Computed values

bare beta-Si3N4 (0001), band of the N-C stretch of CH3 bonded to N (mixed with the C-C stretch of CH3 bonded to C; the lower in wavenumber of 2 such; one mode per cell) at the reacting site after the step Hf(NEtMe)4 → Hf(NEtMe)3* + NEtMe*, 1.5 nm² cell; GGA-PBEsol (remark: not checked against measurements; the product may have lower forms); infrared intensity (per cell, field normal to the surface) 9.6 km/mol
(0001)-oriented wurtzite Al0.67Sc0.33N between short-circuited titanium-terminated TiN(111) electrodes, 8 cation planes thick, ordered alloy with zigzag chains of the rarer cation, rock-salt TiN strained to fit the film, abrupt single-domain model, with Ta in place of the metal of the electrode's first plane at its top interface, polarized away from the top interface, at the interface that the polarization points away from; r²SCAN+rVV10 (remark: not checked against measurements; the electrode is strained by up to 5.6%; an electrode reconstructed); distance from the film's outermost cations to the electrode's first plane 2.52 Å; buckling of the electrode's first plane 0.13 Å; Bader charge of the nearer half of the electrode 4.97 e/nm²; mean Bader charge of the film's outermost N -2.11 e; greatest height of the film's N beyond its outermost cations 0.88 Å